r2SCAN+rVV10 run on YSi2(10-11) (P6/mmm)/AlN(11-20) (P63mc) interface finished: shortest interatomic distance across the interface = 1.82 Å, interfacial dipole = 0.516 eV
r2SCAN+rVV10 run on FeCo(110) (Pm-3m)/ZnSe(110) (F-43m) interface finished: shortest interatomic distance across the interface = 2.33 Å, interfacial dipole = 0.827 eV
r2SCAN+rVV10 run on Fm-3m Al(111) on P4/nmm LaCuOSe(101), fit 2 finished: shortest interatomic distance across the interface = 1.81 Å, interfacial dipole = 0.191 eV
r2SCAN+rVV10 run on ScAs(100) (Fm-3m)/GaP(100) (F-43m) interface finished: shortest interatomic distance across the interface = 2.71 Å, interfacial dipole = -0.497 eV
r2SCAN+rVV10 run on V3Sn(110) (Pm-3n)/TiS3(001) (P21/m) interface finished: shortest interatomic distance across the interface = 2.15 Å, interfacial dipole = -1.06 eV
r2SCAN+rVV10 run on PdCoO2(01-12) (R-3m)/ScNiSb(110) (F-43m) interface finished: shortest interatomic distance across the interface = 2.00 Å, interfacial dipole = 1.03 eV
r2SCAN+rVV10 run on TiSe2(0001) (P-3m1)/AlGaN2(010) (Pmc21) [wurtzite (10-10)] interface finished: shortest interatomic distance across the interface = 2.62 Å, interfacial dipole = 0.0712 eV
r2SCAN+rVV10 run on PrB6(111) (Pm-3m)/AlPO4(0001) (P3121) interface finished: shortest interatomic distance across the interface = 1.56 Å, interfacial dipole = 0.0233 eV